DFT results

In2AuPd (Fm-3m), with the lattice vectors of PdNiIn2 by PET-OMAD-S (machine-learned potential) → lowest optical phonon frequency at Γ (imaginary shown as negative) 107.1 cm⁻¹
L10 PtV, +2% (001) biaxial strain, out-of-plane dimension fixed by DFT-PBEsol → electronic density of states near the Fermi level (within about 0.2 eV) 0.784 states/eV per atom, ⟨vF⟩ 4.057 10⁵ m/s, energy relative to the unstrained structure 21.68 meV per atom, average of the two in-plane principal stresses (tension taken as positive) 11.69 GPa